First-principles data

Formula, Case, Method, Remark, Result
α-cristobalite SiO2(101) surface with 4.9 single silanol groups/nm², "reaction Mg-O-H* + Zr(NMe2)4 → Mg-O-Zr(NMe2)3* + HNMe2 (next cycle's ligand exchange; following O-H* + MgCp2 → O-Mg(C5H5)* + CpH and then O-Mg(C5H5)* + H2O → O-Mg(OH)* + CpH; the grafted Mg is bonded to two O and one OH of the surface), 1.63 nm² cell", r²SCAN+rVV10, this method missed its lab check on barriers; a barrierless path may exist; a lower path may exist; the starting surface has a lower form, "activation barrier (from the adsorbed state) 0.36 eV; transition-state energy (relative to the separated reactants) -1.65 eV; reverse barrier (from the adsorbed products) 1.14 eV; overall barrier (largest rise from any state to a later one, desorption included) 1.28 eV"
"hydroxylated α-Al2O3(0001), with 15.3 bridging OH per nm²", "reaction O-H* + B(OEt)3 → O-B(OEt)2* + EtOH (first ligand exchange), 1.37 nm² cell", rev-vdW-DF2//r²SCAN+rVV10, r2SCAN+rVV10 missed its lab check on barriers, "activation barrier (from the adsorbed state) 0.46 eV; transition-state energy (relative to the separated reactants) -0.47 eV; reverse barrier (from the adsorbed products) 0.51 eV; overall barrier (largest rise from any state to a later one, desorption included) 0.79 eV"
β-Si3N4(0001) with surface group densities of 6.0 nm⁻² for NH2 and 6.0 nm⁻² for NH, "etch step (*N)2(*NH)SiH + HF(g) + H2O(g) → (*N)2SiHF···*NH2 + H2O(g) (HF adding across the Si-N back bond (to *NH), with H2O as the proton's relay), 1.50 nm² cell", HSE06-D3(BJ)//r²SCAN+rVV10, r2SCAN+rVV10 missed its lab check on barriers, "activation barrier (from the adsorbed state) 1.13 eV; overall barrier (largest rise from any state to a later one, desorption included) 1.33 eV"
"fluorinated rutile TiO2(110), with 5.2 terminal F and 5.2 bridging F per nm²", "etch step *TiF + *O + HF(g) + H2O(g) → *TiF-F + *O-H + H2O(g) (HF splitting its H-F bond over TiF and O, with H2O as the proton's relay), 1.15 nm² cell", ωB97M-V//r²SCAN+rVV10, "not checked against measurements; a higher saddle may lie on the way; sensitive to the slab's thickness; the saddle covers only a later part of the step; the surface is metastable, as it has a lower form", activation barrier (from the adsorbed state) 1.02 eV; transition-state energy (relative to the separated reactants) 0.23 eV
adsorbate-free Cu2O(111), "etch step *Cu + *OH + HCl(g) → *Cu-Cl + H2O(g) (HCl turning OH into H2O; once the site has reacted with 1 HCl), 1.24 nm² cell", HSE06-D3(BJ)//r²SCAN+rVV10, "not checked against measurements; a barrierless path may exist; a higher saddle may lie on the way; other bonds change too; the saddle covers only a later part of the step; the surface is metastable, as it has a lower form", "activation barrier (from the adsorbed state) 0.01 eV; transition-state energy (relative to the separated reactants) -0.53 eV; overall barrier (largest rise from any state to a later one, desorption included) 0.45 eV"
H-covered Al0.5Ga0.5N(0001), "reaction H* + H* → H2(g) (recombinative desorption) at two neighbouring top atoms (Ga-H and Ga-H), H on three top atoms in four, 1.02 nm² cell", RPBE//r²SCAN+rVV10, r2SCAN+rVV10 missed its lab check on barriers; one random arrangement of the alloy, activation barrier 2.31 eV; reverse barrier (from the adsorbed products) 0.44 eV
amorphous LaAlO3, "reaction La-O + H2 → La-H + H-O of one molecule with one La-O bond, at one 2.5 Å bond picked as typical, with the attacked La bonded to 8 O, and the leaving O to 1 Al and 3 La at angles of 92°, 98° and 104° to the bond", rev-vdW-DF2 on r²SCAN+rVV10 geometries, "barely checked against measurements; a learned potential made the glass; other bonds change too; probably about 0.2 eV too low, to judge by coupled cluster on molecules; the search is unsure in glasses with a metal; includes the molecule's move from another atom, where it may react more easily; leaves out any barrier to the bond's final parting", activation barrier (from the molecule's lowest state beside the bond) 0.83 eV
"(100) surface of Si0.5Ge0.5 whose dimers each carry OH on silicon and H on germanium, on alternate sides of the row", "etch step (*GeH)(*Si)2Si(OH) + HF(g) + H2O(g) → (*Si)2SiF(OH) + *GeH2 + H2O(g) (HF breaking the Si-Ge dimer bond, with H2O as the proton's relay), at the Si that starts bonded to O at 1.66, Si at 2.35, Si at 2.36 and Ge at 2.47 Å, whose 2.47 Å bond breaks, 1.22 nm² cell", rev-vdW-DF2//r²SCAN+rVV10, r2SCAN+rVV10 missed its lab check on barriers; one random arrangement of the alloy, "activation barrier (from the adsorbed state) 0.77 eV; transition-state energy (relative to the separated reactants) -0.44 eV; reverse barrier (from the adsorbed products) 1.23 eV; overall barrier (largest rise from any state to a later one, desorption included) 0.77 eV"
H-terminated Ge(111) (one H per surface Ge atom), "etch step (*Ge)2GeF2 + H2O(g) → (*Ge)GeF2(OH) + *GeH (H2O breaking the Ge-Ge back bond; once the site has reacted with 1 HF), 1.25 nm² cell", RPBE//r²SCAN+rVV10, r2SCAN+rVV10 missed its lab check on barriers, activation barrier (from the adsorbed state) 1.56 eV; transition-state energy (relative to the separated reactants) 1.56 eV; reverse barrier 0.95 eV
clean GaAs(110) surface, "reaction CBr4(g) → CBr3* + Br* (dissociative adsorption; CBr3 goes to the As atom and Br to the Ga atom) at two top atoms that face each other across a trough (bare Ga and bare As), 1.35 nm² cell", RPBE//r²SCAN+rVV10, r2SCAN+rVV10 missed its lab check on barriers; a spin crossing wasn't calculated, activation barrier (from the adsorbed state) 0.30 eV; transition-state energy (relative to the separated reactants) 0.71 eV; reverse barrier 1.00 eV; overall barrier (largest rise from any state to a later one) 0.71 eV
amorphous Ta2O5 with 4.7×10¹⁴ OH/cm², "reaction O-H* + O-Zr(NMe2)3* → (O)2Zr(NMe2)2* + HNMe2 (later ligand exchange; following O-H* + Zr(NMe2)4 → O-Zr(NMe2)3* + HNMe2; the grafted Zr is bonded to two O and one OH of the surface), 1.27 nm² cell", r²SCAN+rVV10, this method missed its lab check on barriers; one patch of a glass that a learned potential made; the proton has already passed before the step; the saddle may be that of another motion; the starting fragment isn't quite the equation's, "activation barrier (from the start of the path) 0.60 eV; reverse barrier (from the adsorbed products) 0.11 eV; overall barrier (largest rise from any state to a later one, desorption included) 1.18 eV"
"In2O3(111) (bixbyite, Ia-3, fluorinated surface, 3.4 F/nm²)", "ligand transfer F* + SnCl4 → Cl* + SnFCl3, which hands Cl to a top In atom (originally bonded to 3 O and 3 F), 1.78 nm² cell", HSE06-D3(BJ)//r²SCAN+rVV10, r2SCAN+rVV10 missed its lab check on barriers; a higher saddle may lie on the way; the barrier may be largely the molecule's release from another site; the reagent may bind far more strongly at the surface's O, "activation barrier (from the adsorbed state) 1.30 eV; overall barrier (largest rise from any state to a later one, desorption included) 1.92 eV"
clean Si(111)-2×2 with adatoms, "reaction SiH2Br2(g) → SiH2Br* + Br* (dissociative adsorption; SiH2Br goes to the Si rest atom and Br to the Si adatom) at an adatom and the nearest rest atom (bare Si and bare Si), 1.54 nm² cell", rev-vdW-DF2//r²SCAN+rVV10, r2SCAN+rVV10 missed its lab check on barriers; a lower path may exist, activation barrier (from the adsorbed state) 0.34 eV; transition-state energy (relative to the separated reactants) -0.15 eV; reverse barrier 1.94 eV; overall barrier (largest rise from any state to a later one) 0.34 eV
a-HfO2 with 6.7 F/nm², "ligand transfer F* + Ga(CH3)3 → CH3* + GaF(CH3)2, which hands CH3 to a top Hf atom (originally bonded to 5 F and 1 O), 1.19 nm² cell", rev-vdW-DF2//r²SCAN+rVV10, "r2SCAN+rVV10 missed its lab check on barriers; a higher saddle may lie on the way; a lower path may exist; one patch of a glass that a learned potential made; the barrier may be largely the molecule's release from another site; the saddle may be that of another motion; the surface is metastable, as it has a lower form", activation barrier (from the adsorbed state) 1.44 eV; transition-state energy (relative to the separated reactants) 0.72 eV; reverse barrier (from the adsorbed products) 1.08 eV
otherwise H-covered 2×1 surface of 3C-SiC(001), "reaction SiH4(g) → SiH3* + H* (dissociative adsorption) at the two atoms of one dimer (bare Si and bare Si), 1.52 nm² cell", rev-vdW-DF2//r²SCAN+rVV10, r2SCAN+rVV10 missed its lab check on barriers, activation barrier (from the adsorbed state) 0.17 eV; transition-state energy (relative to the separated reactants) -0.27 eV; reverse barrier 2.52 eV; overall barrier (largest rise from any state to a later one) 0.17 eV
amorphous SiOCN with 11% H (modelled as Si40O40N18C10H14), "reaction Si-N + H2S → Si-SH + H-N of one molecule with one Si-N bond, at the bond with the lowest transition state found", PBE0-D3(BJ) on r²SCAN+rVV10 geometries, "barely checked against measurements; the glass is a bond-switching model; probably about 0.2 eV too low, to judge by coupled cluster on molecules; the attacked bond doesn't fully break", activation barrier (from the molecule's lowest state beside the bond) 0.65 eV
hydrogen-covered germanium (001) 2×1 surface, "reaction H* + H* → H2(g) (recombinative desorption) at facing atoms of two dimer rows (Ge-H and Sn-H), 2.56 nm² cell", HSE06-D3(BJ)//r²SCAN+rVV10 with a ωB97M-V cluster correction, r2SCAN+rVV10 missed its lab check on barriers, activation barrier 2.29 eV
a-SiC:H with 42 at.% H (modeled as Si40C44H60), "reaction Si-Si + H2S → Si-SH + H-Si of one molecule with one Si-Si bond, at the bond with the lowest transition state found", rev-vdW-DF2 on r²SCAN+rVV10 geometries, "barely checked against measurements; the glass is a bond-switching model; probably about 0.2 eV too low, to judge by coupled cluster on molecules", activation barrier (from the molecule's lowest state beside the bond) 1.15 eV